Crystal & Space group & Method & Result \\
\hline
CuEu2Sn2Zn & #156 & r²SCAN+rVV10 & largest atomic magnetic moment 6.76 Bohr magnetons; spontaneous magnetization 0.00 T; modulus of the electron spin polarization P(EF) 0.0 %; FM stabilisation energy against the most favourable competing order -14 meV per magnetic atom \\
O5TeTl4 & #2 & r²SCAN+rVV10 & smallest principal value of the conduction-band effective mass tensor 0.33 m_e; electron effective mass in the heaviest direction 0.43 m_e; conduction-band density of states effective mass 0.36 m_e; energy separation to the next conduction band at the CBM 1.10 eV; minimum interband spacing to the next-higher band over near-edge electron states 0.87 eV; lowest hole effective mass in any crystal direction 0.81 m_e \\
AuS6TaZr & #8 & the learned potential PET-MAD, at its own relaxed structure and not DFT's & MLIP-relaxed volume 20.06 A^3/atom; E_f (MLIP energies, MLIP-relaxed geometries) -0.992 eV/atom; energy relative to competing phases from a machine-learning potential at its own optimized geometries 63 meV per atom \\
HPd3Sr & #99 & r2SCAN meta-GGA & ρ_calc 8.90 g/cm3; E_compound − E_competing phases 89 meV per atom; cohesive energy (E_coh) 3.69 eV/atom; density of states at the Fermi level 0.22 per eV per atom \\
FeLiMn2O4 & #121 & r2SCAN meta-GGA & ρ_calc 4.16 g/cm3; cohesive energy (E_coh) 4.93 eV/atom \\
Na5LaP8O24 & P422 & r2SCAN meta-GGA & r2SCAN high-frequency relative permittivity 2.51 \\
NiSe6Br2 & P-1 & DD-r²SCANH with spin-orbit coupling & DD-r2SCANH minimum direct gap minus fundamental gap 0.00 eV \\
AsO4Sb & #11 & HSE06 hybrid DFT & formation energy -1.3 eV/atom \\